tetragonal FeSe (iron selenide) (P4/nmm), Sb substituting for Se, 12.5% Sb doping by rev-vdW-DF2 (remark: doubtful) -> density of states within about 0.4 eV of the Fermi level 0.924 states/eV per atom
orthorhombic Zn2SiO4 (Pbam) by GGA-PBEsol (remark: without LO-TO splitting) -> highest zone-center phonon 793 cm⁻¹
hexagonal TaNbC2 (tantalum niobium carbide) (P-6m2), Hf substituting for Nb, 11.1% Hf doping by GGA-PBE -> density of states within about 0.4 eV of the Fermi level 0.743 states/eV per atom
WS2, Br substituting for S in a sheet, 1 in 24 by DFT-LDA (remark: doubtful) -> work function 4.28 eV